Simulation summary

[r2SCAN] Y₂Te₄O₁₁ (C2/c): electron effective mass for density of states calculations = 4.3 m₀, effective density of states for electrons at room temperature = 2.2e+20 per cm³, spacing of the two lowest CBs = 0.00 eV, hole effective mass mh* = 2.5 m₀, valence band DOS mass = 2.9 m₀, Nv at room temperature = 1.2e+20 per cm³
[r2SCAN] iridium zinc boride (Ir₇Zn₅B₃) (Pmma): DOS(EF) = 0.26 per eV per atom
[r2SCAN] rhodium tin germanide (Rh₅SnGe) (P4/mmm): imaginary part of the dielectric constant due to interband transitions at 3 eV = 14, imaginary part of the dielectric constant due to interband transitions at 5 eV = 6.6
[r2SCAN+rVV10] intermetallic SrMg₅Bi₄ (P-3m1): incompressibility = 40 GPa
[r2SCAN] intermetallic SrZn₄Sn₃ (P4/mmm): ⟨V_Bader⟩(Sr) = 21.4 Å^3, ⟨V_Bader⟩(Zn) = 19.1 Å^3, ⟨V_Bader⟩(Sn) = 29.9 Å^3
[r2SCAN] KTlOsF6 (C2): electron effective mass for density of states calculations = 10 m₀, effective density of states for electrons at room temperature = 8.2e+20 per cm³, gap to the next-higher conduction band in the same spin channel = 0.00 eV, spin splitting between the conduction band edges = 1.76 eV, hole effective mass mh* = 32 m₀, valence band DOS mass = 10 m₀
[r2SCAN] palladium gold sulfide (Pd₆Au₅S) (Immm): DOS at the Fermi level (SOC included) = 0.39 per eV per atom
[r2SCAN] SrGa (P-1): ħω_p = 2.41 eV, r.m.s. Fermi speed = 3.42 ×10⁵ m/s, λ × ρ0 = 30.8 ×10⁻¹⁶ Ω m², smallest intraband plasma frequency = 2.09 eV, largest principal value of ωp = 2.67 eV, electrical resistivity times electron mean free path (ρ·λ) for transport along the best axis = 25.0 ×10⁻¹⁶ Ω m²